First-principles data

With r2SCAN on HSE06 geometries, we obtain for tantalum at the hafnium position in m-HfO2 (charge -1, spin 1, about C1 symmetry, nucleus: O with 3 Hf at 2.13 to 2.23 Å and 1 Ta at 2.21 Å, 2.21 Å from the atom with the most spin) (remark: in a test radical the isotropic part was over 25% off the all-electron value) an a_iso(¹⁷O) of -1.86 MHz and an anisotropic ¹⁷O hyperfine coupling constant b (A∥ = a + 2b) of -2.04 MHz.
Calculations on Mg on Si's site next to P on Si's site in α-quartz SiO2 (P3221) (charge 0, spin 1/2, about C1 symmetry, nucleus: O with 2 Si at 1.60 to 1.62 Å, 2.57 Å from the atom with the most spin) with r2SCAN on HSE06 geometries (remark: HSE06, which gave the structure, may spread the hole too far; in a test radical the isotropic part was over 25% off the all-electron value) yield an a_iso(¹⁷O) of -4.87 MHz and an anisotropic ¹⁷O hyperfine coupling constant b (A∥ = a + 2b) of -10.6 MHz.
With DD-PBE0 on HSE06 geometries, we obtain for copper at the aluminum position in alpha-Al2O3 (R-3c) (charge -1, spin 1/2, about C1 symmetry, nucleus: O with 3 Al at 1.80 to 1.91 Å and 1 Cu at 2.16 Å, 2.16 Å from the atom with the most spin) an a_iso(¹⁷O) of -8.50 MHz, an anisotropic ¹⁷O hyperfine coupling constant b (A∥ = a + 2b) of -3.76 MHz, a ¹⁷O quadrupolar coupling constant CQ of 2.54 MHz and a Voronoi atomic spin population ρ of 0.015 electrons.